Compound  Symmetry  Case  Theory  Result
In<sub>4</sub>SeS  Amm2  +1% equibiaxial strain in (001)  r2SCAN+SOC  density of states within about 0.2 eV of the Fermi energy 0.208 states/eV per atom
TiSnTaS<sub>6</sub>  P3m1  -0.5% uniaxial strain parallel to [11-20]  DFT (r2SCAN)  density of states within about 0.2 eV of the Fermi energy 0.300 states/eV per atom
B2 NiTi  -  -  DFT (LDA)  density of states within about 0.2 eV of the Fermi energy 1.354 states/eV per atom; Fermi velocity averaged over the Fermi surface 3.537 10⁵ m/s
Sr<sub>2</sub>ZrAu<sub>3</sub>Sb<sub>4</sub>  P-4m2  at the lattice parameters of Sr<sub>2</sub>ZrPd<sub>3</sub>Sb<sub>4</sub>  HISS  density of states within about 0.2 eV of the Fermi energy 0.381 states/eV per atom
TaPtSe<sub>4</sub>  P2/m  P = 0.5 GPa  r2SCAN+D3(BJ)  density of states within about 0.2 eV of the Fermi energy 0.514 states/eV per atom
TaNi2Al5  I4/mmm  at 6 GPa  rev-vdW-DF2  density of states within about 0.2 eV of the Fermi energy 0.276 states/eV per atom
Hf<sub>3</sub>GeO  Cmcm  +2.4% uniaxial strain parallel to [100]  DFT-PBEsol  density of states within about 0.2 eV of the Fermi energy 0.366 states/eV per atom; strain energy per atom 4.685 meV/atom; uniaxial tensile stress (negative in compression) 3.695 GPa
NiAs-type TiSe  P6<sub>3</sub>/mmc  P = 3 GPa  DFT (r2SCAN)  density of states within about 0.2 eV of the Fermi energy 0.582 states/eV per atom; Fermi velocity averaged over the Fermi surface 2.462 10⁵ m/s
TcPt<sub>3</sub>O<sub>6</sub>  Cmmm  -  vdW-DF3-opt1  density of states within about 0.2 eV of the Fermi energy 0.462 states/eV per atom
Co<sub>4</sub>PtPd<sub>2</sub>Ni<sub>3</sub>  P4mm  -  DFT (LDA)  density of states within about 0.2 eV of the Fermi energy 1.375 states/eV per atom; spin polarization near the Fermi level -68.58 %; largest local magnetic moment (spin contribution) 1.755 μ_B
PtPd<sub>2</sub>NiGe<sub>4</sub>  Pm  +3% uniaxial strain parallel to [001]  hybrid DFT (HSE06)  density of states within about 0.2 eV of the Fermi energy 0.239 states/eV per atom
Pd<sub>2</sub>Se<sub>3</sub>  R-3m  at the lattice parameters of Pd<sub>2</sub>Te<sub>3</sub>  rev-vdW-DF2  density of states within about 0.2 eV of the Fermi energy 0.428 states/eV per atom
RhPtAgAl  F-43m  P = 15 GPa  TM  density of states within about 0.2 eV of the Fermi energy 0.564 states/eV per atom; Fermi velocity averaged over the Fermi surface 4.511 10⁵ m/s
Hg2SnS2Te  I4/mmm  -  DFT (LDA)  density of states within about 0.2 eV of the Fermi energy 0.282 states/eV per atom
HfTiRh<sub>6</sub>  P4/mmm  -  hybrid DFT (HSE06)  density of states within about 0.2 eV of the Fermi energy 0.617 states/eV per atom
Y<sub>2</sub>Ni<sub>3</sub>MnGe<sub>4</sub>  P-4m2  -2.4% equibiaxial strain in (001)  DFT-PBEsol  density of states within about 0.2 eV of the Fermi energy 0.571 states/eV per atom; largest local magnetic moment (spin contribution) 2.214 μ_B; mean in-plane stress (negative in compression) -3.369 GPa